DFT results

| Compound | Case | Method | Remark | Result |
|---|---|---|---|---|
| the reaction Mo(N(CH3)2)4* → Mo(CH3NCH2)(N(CH3)2)3* + H* on Si-terminated tetragonal MoSi2(112) precovered with 6.1 Cl per nm² | 1.65 nm² cell | harmonic transition-state theory on optB88-vdW//rev-vdW-DF2 | the same calculation in rev-vdW-DF2 missed its lab check on clean surfaces' barriers; the surface itself rearranges; includes a transfer of charge that depends on the cell, and is probably overstated; the layer rearranges into a higher form than its reference, and a lower one may exist; the search may have missed a lower arrangement of the layer; may include a further rebuilding of the surface; may be too fast, as any rise to the separated fragments isn't counted | log10(k_f/s⁻¹) at 200 °C -5.7; log10(k_f/s⁻¹) at 300 °C -3.4; log10(k_f/s⁻¹) at 400 °C -1.7 |
| surface reaction Mo((CH3)3CN)2(N(CH3)2)2* -> Mo((CH3)3CN)2(N(CH3)2)* + N(CH3)2* on CH3/Mo(110) at 5.7 CH3 per nm² | 1.75 nm² surface supercell | harmonic transition-state theory on RPBE//rev-vdW-DF2 | the saddle has no imaginary mode on a rigid slab; getting through the layer probably has a higher barrier; may be too fast, as any rise to the separated fragments isn't counted; the reactant is unbound in this method, so this means little | log10(k_f/s⁻¹) at 200 °C -40.1; log10(k_f/s⁻¹) at 300 °C -32.2; log10(k_f/s⁻¹) at 400 °C -26.6 |
| the reaction Al(N(CH3)2)2Cl* → Al(N(CH3)2)Cl* + N(CH3)2* on Al/Cu-terminated θ-CuAl2(101) | - | harmonic transition-state theory on RPBE//rev-vdW-DF2 | - | log10(k_f/s⁻¹) at 200 °C 8.7; log10(k_f/s⁻¹) at 300 °C 9.7; log10(k_f/s⁻¹) at 400 °C 10.3; log10 of the reverse rate constant in s⁻¹ at 300 °C, per site at unit coverages 8.4; log10 of the fraction of gas-phase collisions with the surface that lead to reaction at 300 °C -2.7 |
| RuHCl(CO)3 + H → RuCl(CO)3 + H2 reaction with all species adsorbed on Al/Ru-terminated RuAl(110) | - | harmonic transition-state theory on r2SCAN+rVV10//rev-vdW-DF2 | the same calculation in rev-vdW-DF2 missed its lab check on barriers; only an estimate, as no saddle converged; the slab's lower magnetic state isn't used | log10(k_f/s⁻¹) at 200 °C, per site at unit coverages -2.0; log10(k_f/s⁻¹) at 300 °C, per site at unit coverages 1.0; log10(k_f/s⁻¹) at 400 °C, per site at unit coverages 3.0; log10 of the reverse rate constant in s⁻¹ at 300 °C, per site at unit coverages 0.3 |